1. WMo7 (R-3m), Nb substituting for Mo (site 1 of 3), 1 in 28: SevenNet-0 (machine-learned potential) substitution energy -0.65 eV
2. PdRuP (F-43m), Au substitutional on Pd, sublattice concentration 1/8: r2SCAN substitution energy 1.41 eV
3. CuLi2As (P-3m1), Cd substitutional on Li, sublattice concentration 1/36: r2SCAN substitution energy 1.92 eV
4. InSc2Y3N6 (C2/m), Hf substitutional on Y (site 1 of 2), sublattice concentration 1/9: SevenNet-l3i5+D3(BJ) (machine-learned potential) substitution energy -0.99 eV